Simulation summary

compound & symmetry & system & method & remark & result & measured \\
\hline
Ta3Pd & Pm-3n, cubic & C(i)^{0} center, 32 atoms per supercell & HSE06 & - & density of states within about 0.4 eV of the Fermi level 0.696 states/eV per atom & - \\
Ca8Mg2Rh & C2/m, monoclinic & - & PBEsol & without LO-TO splitting & top optical phonon 196 cm⁻¹ & - \\
YCuP & P63/mmc & neutral P vacancy, 24-atom cell & mBEEF & - & density of states within about 0.4 eV of the Fermi level 0.499 states/eV per atom & - \\
12H-CdI2 & P-3m1, trigonal & nanosheet, 2L & rev-vdW-DF2 & - & cleavage energy 0.2 J/m² & - \\
Mg3RhCu2 & - & (110) film, about 9 Å thick, with Ag for the outermost Mg & r2SCAN & doubtful & density of states within about 0.2 eV of the Fermi level 0.370 states/eV per atom & - \\
Ag2In2SSe3 & C2, monoclinic & - & r2SCAN & - & hole mass (harmonic mean over directions) 0.213 m_e; shear modulus (Hill average) 13.84 GPa; Young's modulus (Hill average) 37.90 GPa; Poisson's ratio (Hill average) 0.369; longitudinal speed of sound in a polycrystal 3.496 km/s; transverse speed of sound in a polycrystal 1.590 km/s & - \\
NbRh & P4/mmm, tetragonal & Na(Rh) center, 1 out of 16 & PBEsol & doubtful & substitution energy 3.5 eV & - \\
Ba2Ca2Au4BiSb3 & Cm, monoclinic & - & SevenNet-0 (machine-learned potential) & - & transverse speed of sound in a polycrystal 1.196 km/s; elastic Debye temperature 130.0 K & - \\
zircon-type LuVO4 & I41/amd, tetragonal & Ir(V) center, 1 out of 6 & PBEsol & - & substitution energy 8.8 eV & - \\
ZrTi5C6 & P4/mmm & neutral Ti vacancy (site 2 of 3), 48-atom cell & HISS & - & density of states within about 0.4 eV of the Fermi level 0.118 states/eV per atom & - \\
CsBeCl3 & C2/m, monoclinic & (1 1 0) face, d_slab = 20.9 Å & HSE06 & - & theoretical band gap 6.5 eV & - \\
TaNbSi3C5 & P3m1, trigonal & Ta(i)^{0} center, 40 atoms per supercell & HSE06 & - & density of states within about 0.4 eV of the Fermi level 0.221 states/eV per atom & - \\
VNi2Ge & P21/m & (010) surface, 7.6 Å film & r2SCAN & - & mean distance to the nearest neighbour 2.375 Å; distance between the film's outermost nuclei 6.115 Å; shortest distance between two atoms 2.308 Å & - \\
Te & Pm-3m, cubic & (0 0 1) face, d_slab = 16.2 Å & HSE06 & - & theoretical band gap 0.0 eV & bulk Te (P3121): band gap = 0.33 eV (bulk) \\
Zr2Al2Si2C5 & R-3m, rhombohedral & - & PET-OMat-S (machine-learned potential) & - & bulk modulus 185 GPa & - \\
tetragonal SrTiO3 & I4/mcm, tetragonal & Zr(Sr) center, 1 out of 8 & MS-B86bl & doubtful: it includes the strain energy of another functional's geometry & substitution energy 2.6 eV & - \\
PtAu3 & P-6m2 & (11-20) surface, 8.4 Å film & r2SCAN & - & work function 5.0 eV & - \\
Nb2VMo & Fm-3m, cubic & (1 1 0) face, d_slab = 4.5 Å & PBEsol & - & work function 4.5 eV & - \\
K4ThO4 & C2/m, monoclinic & V(K)^{0} center (5-fold site), 27 atoms per supercell & r2SCAN & - & net spin moment of the cell 1 μB; largest spin moment on one atom 0.179 μB & - \\
TaSn2SSe5 & Cm & sheet, 1 layer & PET-OMat-S (machine-learned potential) & doubtful: it includes the strain energy of another functional's geometry & energy of formation -0.5 eV per atom & - \\
Zr5TiC6 & C2/m, monoclinic & (1 0 0) face, d_slab = 20.8 Å & PBEsol & - & surface energy 1.7 J/m² & - \\
Hf2Rh6C & Fm-3m, cubic & (1 1 1) face, d_slab = 4.6 Å & HSE12 & doubtful & density of states within about 0.2 eV of the Fermi level 0.679 states/eV per atom & - \\
Heusler MnCo2Ge & - & In(Co) center, 1 out of 16 & r2SCAN & - & density of states within about 0.4 eV of the Fermi level 0.300 states/eV per atom; net spin moment of the cell 44 μB; largest spin moment on one atom 3.426 μB & - \\
HfZrTi2N4 & R-3m, rhombohedral & - & rev-vdW-DF2 & - & density of states within about 0.4 eV of the Fermi level 0.387 states/eV per atom & - \\
YCrPt6 & P4/mmm, tetragonal & Y(Pt)^{0} center (next to 8 Pt and 4 Y), 32 atoms per supercell & r2SCAN & - & mean outward shift of the defect site's first shell of neighbours 0.038 Å; largest shift of a host atom 0.151 Å & - \\
Sc6Zr2O & C2/m, monoclinic & (1 0 0) face, d_slab = 11.6 Å & LDA & - & density of states within about 0.2 eV of the Fermi level 1.240 states/eV per atom & - \\
Mn2AlSi & P4/mmm, tetragonal & (1 1 0) face, d_slab = 4.1 Å & HSE06 & - & net moment 1.8 μB per atom & - \\
Ca3La4 & I4/mmm, tetragonal & (1 0 1) face, d_slab = 3.7 Å & HSE06 & doubtful: the cells may differ in a second way, such as a distortion that only some of them made, so their differences needn't come from the stated change & density of states within about 0.2 eV of the Fermi level 1.050 states/eV per atom & - \\
Ti2C & P-3m1, trigonal & (10-10) face, d_slab = 10.5 Å & PBEsol & - & surface energy 2.8 J/m² & - \\
Na2GaAlO4 & I-4 & - & PBEsol & - & density 3.404 g/cm³; mean distance to the nearest neighbour 1.925 Å; lattice constant a 5.105 Å; lattice constant c 7.737 Å; mean distance from Na to its 4 nearest neighbours 2.338 Å & - \\
NiCr2Te4 & I41/amd, tetragonal & - & HSE06 & doubtful & largest spin moment on one atom 3.210 μB & - \\
Sn2PtS6 & - & nanosheet & HSE06 & - & theoretical widest gap near the Fermi level 2.449 eV; theoretical gap between filled and empty levels 2.449 eV & - \\